| compound | system | functional | remark | log10 of the reactive sticking probability at 300 °C, assuming no blocking by the layer |
|---|---|---|---|---|
| CH3CH2OH* → CH2CH2OH* + H* on Rh(111) with 1.3 hfac ligands per nm² preadsorbed | 1.57 nm² cell, hfac: hexafluoroacetylacetonate | harmonic transition-state theory on rev-vdW-DF2 | this method missed its lab check on clean surfaces' barriers; any barrier to entering the layer is left out | -0.1 |